Q: What does harmonic transition-state theory on rev-vdW-DF2 give for CH2NCH* dissociation to CH2* + HCN* on Ni2Al3(10-11)-Al (remark: this method missed its lab check on barriers)?
A: The log10 of the forward rate constant in s⁻¹ (200 °C) is 3.3, the log10 of the forward rate constant in s⁻¹ (300 °C) is 5.1, the log10 of the forward rate constant in s⁻¹ (400 °C) is 6.3 and the log10 of the backward rate constant in s⁻¹ (300 °C, per site at unit coverages) is -2.9.

Task: estimate the optB88-vdW//rev-vdW-DF2 result for CH3OH(a) → CH2OH(a) + H(a) on the Mo(110) surface with a preadsorbed oxygen density of 8.0 atoms/nm² (slab cell with a surface area of 1.12 nm²) (remark: the same calculation in rev-vdW-DF2 missed its lab check on clean surfaces' barriers; any barrier to entering the layer is left out).
Answer: energy of the transition state relative to the gas-phase reactant 0.27 eV

Q: What does r2SCAN with half a core hole give for the mean spectrum of 8 random O atoms in a-InGaZnO (In:Ga:Zn = 4:2:3) (pristine structure from quench run 6, 1 eV line broadening, absolute energy scale set by the measured peak of ZnO) (remark: not checked against measurements; a learned potential made the glass)?
A: The peak cross-section of the O K-edge absorption (1st of 2 peaks) is 1.04 Mb and the peak cross-section of the O K-edge absorption (2nd of 2 peaks) is 0.87 Mb.

Task: estimate the DD-PBE0 on HSE06 geometries result for Sc_Hf in HfO2 [No. 29] (charge +1, spin 1, about C1 symmetry, nucleus: Hf with 7 O at 2.02 to 2.25 Å, 2.25 Å from the atom with the most spin) (remark: a lower, rearranged state exists; the electron may be partly the host's own; the isotropic part lacks core polarization).
Answer: isotropic ¹⁷⁷Hf hyperfine coupling a -7.33 MHz and axial ¹⁷⁷Hf hyperfine coupling b (A∥ = a + 2b) 0.37 MHz

Task: estimate the HSE06 hybrid DFT result for the (As_Ge + V_Ge) complex in tetragonal GeO2 (charge -2, spin 1/2, about C1 symmetry, nucleus: O with 2 Ge at 1.77 Å, 2.78 Å from the atom with the most spin).
Answer: isotropic ¹⁷O hyperfine coupling a -5.72 MHz, axial ¹⁷O hyperfine coupling b (A∥ = a + 2b) -2.72 MHz, net spin on the atom (in its Voronoi cell) 0.014 electrons, net s spin on the atom (in its PAW sphere) 0.001 electrons and net p spin on the atom (in its PAW sphere) 0.012 electrons

Q: What does HSE06 hybrid DFT give for O on N's site with added H near the interface of Al2O3 on Al0.25Ga0.75N(0001) (depth 3.6 Å in the Al0.25Ga0.75N, Ga-polar (0001) face against Al2O3, interface 1) (remark: one site in one model)?
A: The net spin moment (charge state +2) is 0.00 μB.

Q: What does HSE06 (partly with r2SCAN force constants) + T-matrix and Boltzmann transport give for erbium on the indium site in bixbyite In$_2$O$_3$ [Ia$\bar{3}$] (C2-symmetric In site, charge +2, no free-carrier scattering, 1e20 defects/cm³, 300 K, relaxation-time approximation) (remark: the same calculation in r2SCAN missed its lab check on dopants that give free carriers; the defect's scattering is probably a little low)?
A: The phonon frequency (below which 50% of the heat is carried) is 1.3 THz and the phonon mean free path (below which 50% of the heat is carried) is 140 nm.

Q: What does harmonic transition-state theory on r2SCAN+rVV10//rev-vdW-DF2 give for the reaction Rh(EtCp)* + O* → Rh(cyclo[C(CHCH3)CHCHCHCH])* + OH* on Rh(100) (remark: the same calculation in rev-vdW-DF2 missed its lab check on barriers; the barrier may be too low, as DFT didn't follow the whole path)?
A: The log10 of the forward rate constant in s⁻¹ (200 °C, per site at unit coverages) is 3.3, the log10 of the forward rate constant in s⁻¹ (300 °C, per site at unit coverages) is 5.0 and the log10 of the forward rate constant in s⁻¹ (400 °C, per site at unit coverages) is 6.1.

Task: estimate the TASK on r2SCAN geometries result for Si3Ge (P-4m2) doped with aluminum to 1.9×10²⁰ cm⁻³ (0.521% of the silicon sites) (ordered alloy host, neutral dopants in a periodic supercell, site with 2 Si and 2 Ge neighbors, lattice fixed at undoped r2SCAN values, C_2v site, without spin-orbit coupling) (remark: the same calculation in HSE06 missed its lab check; another form is close in energy, and other methods may prefer it).
Answer: optical effective mass along c (undoped host with as many holes in rigid bands) 0.283 m_e and optical effective mass perpendicular to c (undoped host with as many holes in rigid bands) 0.288 m_e

Task: estimate the r2SCAN meta-GGA result for the (N_Se + V_Se) complex in zinc-blende ZnSe [No. 216] (in the q = +1 charge state).
Answer: Bader charge of Zn (one atom 1.6 Å from the defect's centre) 0.89 e, Bader charge of Zn (mean over 2 atoms 2.8 Å from the defect's centre) 0.93 e, Bader charge of Se (one atom 3.3 Å from the defect's centre) -0.82 e, Bader charge of Zn (mean over 2 atoms 3.7 Å from the defect's centre) 0.77 e, Bader charge of Zn (one atom 3.9 Å from the defect's centre) 0.90 e and Bader charge of Se (mean over 2 atoms 4.4 Å from the defect's centre) -0.81 e

Q: What does LAK on r2SCAN geometries give for a Ga atom (bonded to 4 O; 3.29 Å from the defect) at an O vacancy holding two H (charge +2; as one H on metal and a hydroxyl; the missing O was bonded to 2 Ga and 1 Zn; nearest metals Ga at 1.7 Å, Zn at 2.0 Å, Ga at 2.5 Å, Zn at 2.9 Å and Ga at 3.1 Å) in amorphous GaZnO_x (Ga/Zn = 2/1) (remark: such values missed their lab check; a learned potential made the glass; includes a lasting rearrangement of the glass)?
A: The quadrupole coupling C_Q of ⁷¹Ga is -16.1 MHz.

Q: What does TASK on r2SCAN geometries give for In-doped wurtzite CdSe (P6₃mc) with In on 1.39% of the Cd sites (2.4×10²⁰ cm⁻³) (neutral dopants in a periodic supercell, lattice constants fixed at the undoped r2SCAN+rVV10 values, without SOC) (remark: not checked against measurements)?
A: The Fermi level above the conduction band edge is 0.633 eV.